Calculated properties

Compound & Symmetry & System & Functional & Remark & E$_{vac}$ − E$_{CBM}$ [eV] \\
\hline
In2GaAsSb2 & I-4m2 & (100) surface, 4.4 Å film & HISS+SOC & - & 3.73 \\
Pb$_2$CaBr$_6$ & - & neutral Pb$_\text{Br}$ (next to 3 Pb) in a sheet, supercell of 27 atoms & WC & doubtful & 4.62 \\
Al$_2$In$_3$N$_4$As & R3m, rhombohedral & (11-20) face, film thickness 7.0 Å & HSEsol & - & 4.42 \\
SrZrSe3 & Pnma & (010) surface, 5.9 Å film & DFT-r2SCAN & - & 4.34 \\